[HSE06 on r²SCAN geometries] amorphous Ga-Zn oxide (Ga:Zn = 2:1), O atom (neighbours Ga at 1.85 Å (which has 4 O), Ga at 1.86 Å (4 O), Ga at 1.93 Å (3 O); 3.13 Å from the defect) at an O vacancy (charge 0; the missing O was bonded to 3 Ga; nearest metals Ga at 1.4 Å, Ga at 1.6 Å, Ga at 2.3 Å, Ga at 3.4 Å and Zn at 3.4 Å) (remark: such values missed their lab check; a learned potential made the glass): quadrupole coupling C_Q of ¹⁷O = 6.19 MHz, field-gradient asymmetry η = 0.19